DFT results

With r2SCAN meta-GGA, we obtain for grain boundary diffusion of Ge along the Σ5 (210)[001] symmetric tilt grain boundary in fcc Al (remark: this method missed its lab check) an E_m of the Ge–vacancy complex on Al sites, ∥ [001] of 0.49 eV, an E_m of the Ge–vacancy complex on Al sites, ∥ [1-20] of 0.59 eV, a barrier to germanium migration by an interstitial or interstitialcy mechanism along [001] of 0.44 eV and a barrier to germanium migration by an interstitial or interstitialcy mechanism along [1-20] of 0.76 eV.